Simulation summary

r2SCAN+rVV10 predicts that Al2Me6 adsorbed on bare Cu(111) (coverage 1.14 per nm², intact) has a sum of the net atomic Bader charges over the adsorbate of -0.02 e and a Δφ upon adsorption of -0.79 eV.
r2SCAN meta-GGA predicts that Mn at the Σ9 symmetric tilt boundary with GB plane (114) and tilt axis [1-10] in bcc Mo (solute coverage of one atom per 0.84 nm²) (remark: only its sign was checked against measurements) has a Rice-Wang change in work of separation per solute atom, solute at its most stable site on either fracture surface (negative if embrittling) of -0.54 eV and a change in work of separation per unit area (solute at its most stable site on either fracture surface) of -0.10 J/m².
rev-vdW-DF2//r2SCAN+rVV10 predicts that the removal of one surface atom as AsF3(g) on GaAs(110) (initially clean) + 2.2 HF(ads) per nm² (simulation cell with a 1.35 nm² cross-section parallel to the surface) (remark: not checked against measurements; an upper bound) has an E_removal (easiest site found, any ligands from the surface) of 3.97 eV.
harmonic transition-state theory on rev-vdW-DF2 gives the reaction Al(iPr-amd)I2* → Al(iPr-amd)I* + I* on Al-terminated θ-CuAl2(001) (iPr-amd: N,N'-diisopropylacetamidinate) (remark: this method missed its lab check on barriers) a base-10 logarithm of the forward reaction rate constant in s⁻¹ at 200 °C of 11.4, a base-10 logarithm of the forward reaction rate constant in s⁻¹ at 300 °C of 11.6, a base-10 logarithm of the forward reaction rate constant in s⁻¹ at 400 °C of 11.7, a log₁₀(k_−1/s⁻¹), reverse step, per site with θ = 1 for each reacting adsorbate, T = 300 °C of 8.1 and a log10 of the reactive sticking probability at 300 °C of 0.0.
LAK + Boltzmann transport predicts that (110) surface of CsCl-type NiAl after random deposition of 7.5 O atoms per nm² and annealing (average of 2 samples, 93 Å² surface supercell) (remark: the same calculation in r2SCAN missed its lab check on pure metals) has a degree of diffuse electron scattering, 1 - p (0 when purely specular) of 0.923, a one surface's contribution to (ρ − ρ0)d in a thick film, averaged over all current directions of 12.85 μΩ cm nm, a surface-scattering contribution to the resistivity–thickness product per surface, thick-film limit, current along [001] of 8.67 μΩ cm nm and a surface-scattering contribution to the resistivity–thickness product per surface, thick-film limit, current along [1-10] of 17.04 μΩ cm nm.
r2SCAN+rVV10 predicts that non-polar orthorhombic (Pbcn) Hf0.75Zr0.25O2 with uncompensated vacancies on 1.56% of the O sites (stress-free, one quasi-random Hf24Zr8O63 cell) (remark: not checked against measurements) has an E − E_Pca2_1 of 94.1 meV per formula unit.
RPBE//rev-vdW-DF2 gives an adlayer of acac on Al-terminated RuAl(100) (1.61 nm² cell, acac: acetylacetonate) (remark: not checked against measurements; a forced packing, past saturation) a mean formation energy per adsorbate at 5.6 per nm², referenced to CH4(g), H2O(g) and H2(g) of 7.04 eV.
ωB97M-V/SMD//B3LYP-D4 predicts that the first transition state in the aqueous cleavage of the Si-N bond of Si(NH2)2F-NHSiH3 (a cluster model of silicon nitride) by H3PO4 with H3O⁺ (3 further explicit waters, etchant at 1 mol/L, its parts already together, associative path; at this point: Si-O forms) has a Wiberg bond index of the Si–N bond to the leaving group of 0.83, an intrinsic atomic orbital (IAO) charge on the Si center of 1.89 e, a partial charge on the leaving nitrogen from intrinsic atomic orbital analysis of -1.20 e and a Wiberg bond order of the Si–O bond being formed of 0.06.